First-principles data

[r2SCAN ΔSCF on r2SCAN+rVV10 geometries] fully NH-covered TiN(111), with NH on the N sites that continue the bulk lattice, Ti atom (in C6H18N3Ti; bonded to 3 N, and to 3 N of the surface) of the adsorbed product of the step N-Ti(NEtMe)3* + NH3 → N-Ti(NH2)(NEtMe)2* + HNEtMe (earlier: Ti(NEtMe)4 binds at N-H and loses NEtMe as HNEtMe), 1.08 nm⁻² coverage (remark: its lab check passed, but had no case like this; an idealized termination; the product may have lower forms; less sure for a transition metal in a compound): Ti 2p3/2 binding energy shift relative to the substrate peak = 1.09 eV, initial-state contribution to the substrate-referenced titanium 2p3/2 binding-energy shift = 0.53 eV, core-hole screening contribution to the Ti 2p3/2 BE shift relative to the substrate signal = 0.56 eV
[PBEsol ΔSCF on r2SCAN+rVV10 geometries] hydroxyl-covered anatase TiO2(001) with a terminal OH density of 4.7 × 10¹⁴ cm⁻², surface Ti atom (bonded to 5 O, and to O of the adsorbate; 1.5 Å below the adsorbate-free surface's top heavy atom) beside the adsorbed product of the step O-H* + Ti(OMe)4 → O-Ti(OMe)3* + MeOH, 0.78 nm⁻² coverage (remark: its lab check passed, but had no case like this; the real surface's full reconstruction is left out; the product may have lower forms; less sure for a transition metal in a compound): Ti 2p3/2 binding energy shift relative to the substrate peak = -0.10 eV
[PBEsol ΔSCF on r2SCAN+rVV10 geometries] bare C54-phase TiSi2(001), Ti atom (in C6H18N3Ti; bonded to 3 N and H, and to 2 Si of the surface) of reacted TiCp(NMe2)3 (split into C6H18N3Ti (on Si and Ti) and C5H5 (on Ti)), 0.64 nm⁻² coverage (remark: its lab check passed, but had no case like this; the thin slab distorts; the surface is metastable, as it has a lower form; other products may be lower; less sure for a transition metal in a compound): Ti 2p3/2 binding energy shift relative to the substrate peak = 1.06 eV